compound & symmetry & case & method & remark & result \\
\hline
Al + P system (two neutral atoms in free space) & - & lowest unrestricted SCF solution located & scalar-relativistic CCSD(T) & unlike r2SCAN's & net number of unpaired spins (0.125 Å apart) 2; net number of unpaired spins (0.4 Å apart) 2 \\
4H-SiC & P63mc, no. 186 & Ti_C center, site 2b, first coordination shell 4 × Si, average site–Si distance 1.88 Å & r²SCAN & - & Bader charge of the Ti atom (defect charge +3) 1.22 e; Bader charge of the Ti atom (defect charge +2) 1.18 e; Bader charge of the Ti atom (defect charge +1) 1.03 e; Bader charge of the Ti atom (defect charge -1) 0.92 e \\
decomposition step of surface-bound cyclic C(CH2CH3)CHCH(O)CHCH to cyclic C(CHCH3)CHCH(O)CHCH plus adsorbed H on Ru(10-11) & - & - & harmonic transition-state theory on r²SCAN+rVV10//rev-vdW-DF2 & the same calculation in rev-vdW-DF2 missed its lab check on barriers & log10 of the forward rate constant in s⁻¹ (200 °C) 13.0; log10 of the forward rate constant in s⁻¹ (300 °C) 13.1; log10 of the forward rate constant in s⁻¹ (400 °C) 13.1; log10 of the backward rate constant in s⁻¹ (300 °C, per site at unit coverages) 5.8 \\
zinc blende GaN doped with 25% Er on the cation sites & - & cell and ions relaxed to zero stress, single Ga36Er12N48 SQS cell & r²SCAN & not checked against measurements & lattice constant a 4.674 Å \\
bare W(110) surface & - & reaction ethanedithiol → S* + C2H4* + S* + H* + H* (in which further bonds part too; ethanedithiol = 1,2-ethanedithiol), slab cell with a surface area of 1.13 nm² & optB88-vdW//r²SCAN+rVV10 & r2SCAN+rVV10 missed its lab check on barriers; other bonds change too; the saddle covers only part of the step; the saddle may be that of another motion & activation barrier (from the adsorbed state) 0.31 eV; transition-state energy (relative to the separated reactants) -2.23 eV \\
(101)-oriented alpha-cristobalite SiO2 with 4.9 surface NH2 sites per nm² & - & band of the twist of CH2 bonded to C and N (3 modes per cell) at the reacting site after the step N-H* + Hf(NEtMe)4 → N-Hf(NEtMe)3* + HNEtMe, A_cell = 1.6 nm² & PBEsol & not checked against measurements; one of several forms of this termination; the product may have lower forms & infrared intensity (per cell, field normal to the surface) 16 km/mol \\
dissociative ionization of gaseous WHF into WF + H⁺ + 2 e⁻ by electron impact & - & - & r²SCAN-D4//ωB97X-D3(BJ) & not checked against measurements & thermochemical threshold energy at 0 K 16.66 eV \\
amorphous Si3N4 with 4.3 NH2 and 4.3 NH per nm² & - & reaction Mo(CO)6 → Mo(CO)5* + CO at a full inhibitor layer of acetic acid (bound by AcOH + NH2* → C2H3O2* + NH3; 4.3 per nm²), 1.16 nm² cell & optB88-vdW//r²SCAN+rVV10 & not checked against measurements; its edge-sharing tetrahedra may be unusually reactive; one patch of a glass that a learned potential made; the slab has a lower form & transition-state energy (relative to the separated reactants) 1.15 eV; activation barrier (from the adsorbed state) 1.93 eV; shift of the transition-state energy by the inhibitor (inhibited less uninhibited surface, each at its best site) 0.73 eV; reaction energy (from the separated reactants to the adsorbed products) 0.55 eV; reaction energy (from the separated reactants to the separated products) 0.77 eV \\
the reaction CH2CH* → CH2* + CH* on Ru/Si-terminated CsCl-type RuSi(110) & - & - & RPBE//rev-vdW-DF2 & - & activation barrier from the adsorbed reactant 1.62 eV \\
wurtzite Al0.67Sc0.33N with 16.7% B on the cation sublattice & - & zero stress, one Al24Sc16B8N48 special quasirandom structure (SQS), single-domain & r²SCAN & not checked against measurements & elastic constant C11 289 GPa; elastic constant C12 150 GPa; elastic constant C13 121 GPa; elastic constant C33 207 GPa; elastic constant C44 96 GPa \\
Ar + Rh system (two neutral atoms in free space) & - & lowest-lying state found, measured from the free-atom dissociation limit & scalar-relativistic CCSD(T) & not checked against measurements & interaction energy (0.7 Å apart) 509.0 eV; interaction energy (0.8 Å apart) 302.9 eV; interaction energy (0.9 Å apart) 181.9 eV; interaction energy (1 Å apart) 112.8 eV; interaction energy (1.1 Å apart) 72.12 eV; interaction energy (1.2 Å apart) 46.87 eV \\
amorphous Al2O3 with 7.2 OH per nm² & - & surface O atom (bonded to 3 Al; accepting an H bond from O; 3.0 Å below the adsorbate-free surface's top heavy atom) beside intact adsorbed BH3, coverage 0.90 per nm² & r²SCAN on r²SCAN+rVV10 geometries & one small patch, and a learned potential made the glass; the surface is metastable, as it has a lower form; a bond of the surface opens & Bader charge of O (ground state) -1.64 e; Bader charge of O (with the core hole, counting its charge) -0.94 e \\